According to sX-LDA, the ε-In2S3(10-10) surface (t_film = 7.6 Å) has an electron affinity of 4.9 eV.